Calculated properties

When ordered PbHf0.75Ti0.25O3 in Pm, #6 (gap: G0W0, wavelength: 532, height: 106) is calculated with MPB, on r²SCAN with the gap of G0W0 from r²SCAN, the smallest centre-to-centre separation of a waveguide pair at λ = 532 nm is 689 nm.